Calculated properties

compound & space group & case & method & remark & activation energy of diffusion with equilibrium vacancies, Nb-rich [eV] & activation energy of diffusion with equilibrium vacancies, N-rich [eV] \\
\hline
Nb2N & P-31m & Ti migration by the vacancy mechanism, on Nb's site, paired with a vacancy of Nb, rich limits set by the pure elements or spontaneous vacancies, ignoring other compounds & r2SCAN & this method missed its lab check; diffusion in real samples may be far faster & 6.06 & 4.48 \\